DFT results

formula; symmetry; case; functional; remark; result
triclinic O₆Sb₂W; P1̄; Sb vacancy defect (v_Sb), on the 2i (0.42, 0.37, 0.33) site; r2SCAN with HSE06 band edges; -; "charge-state transition level (+1/-1) referenced to the VBM 0.96 eV; charge-state transition level (+1/-1) under the CBM 1.48 eV; charge-state transition level (-1/-3) referenced to the VBM 1.22 eV; charge-state transition level (-1/-3) under the CBM 1.23 eV"
(101)-oriented η-N₃Ta₂ surface; -; terminated by N over N and N; DFT-r2SCAN; -; surface formation energy 1.85 J/m^2
(111)-oriented perovskite-type BLuRh₃ surface; -; terminated by a half layer of B over LuRh₃; DFT-r2SCAN; -; outward displacement of the outermost B atoms relative to the slab centre -0.11 Å
Ge₀.₉₅Cd₀.₀₅Se; Pnma; random solid solution; r2SCAN+rVV10; -; V/N 23.7 A^3/atom
monoclinic Br₆Cd₂Sn; C2/m; -; DFT-HSE06; -; calculated monolayer bandgap Eg 3.64 eV
Al₃.₅Co₀.₅C₃; R3̄m; random solid solution; DFT-r2SCAN; -; V/N 11.3 A^3/atom
(010)-oriented monoclinic C₅H₆O₆U surface; P2₁/c; terminated by H over H, H, HC (out of H₃C), O, O (out of CO), a half layer of C, a half layer of C, a half layer of C, C (out of CO), 2 H (out of H₃C), 2 O and O, from the bulk band edges; r2SCAN+rVV10; -; IP 7.22 eV
InGaZnO4; P2/m; Al on Ga's site next to Mg on Zn's site, an ordered alloy; DFT-HSE06; -; "binding energy for Fermi energy at the valence band edge (> 0 is attractive) 0.01 eV; binding energy for Fermi energy at mid-gap (> 0 is attractive) 0.01 eV; binding energy for Fermi energy at the conduction band edge (> 0 is attractive) 0.01 eV; binding energy for neutral defects (> 0 is attractive) 0.01 eV"
(010)-oriented monoclinic O₈RbV₃ surface; P2₁/m; terminated by O (out of VO) over V (out of VO), O, O, RbVO₂, O, O and VO; DFT-r2SCAN; -; surface formation energy 0.41 J/m^2
(100)-oriented monoclinic Mn(H₂PO₄)₂·2H₂O surface; P2₁/c; terminated by 2 H (out of H₂O) over a half layer of O, H, O (out of H₂O) and HO₂, from the bulk band edges; DFT-HSE06; -; electron affinity χ 0.79 eV
(001)-oriented tetragonal ClPrTe surface; P4/nmm; terminated by Te over Pr, from the bulk band edges; r2SCAN+rVV10; 4f levels left out; electron affinity χ 5.12 eV
(101̄)-oriented monoclinic BiS₆Sb₃ surface; P2₁/m; terminated by S over Sb and S, from the bulk band edges; r2SCAN+rVV10; -; electron affinity χ 4.63 eV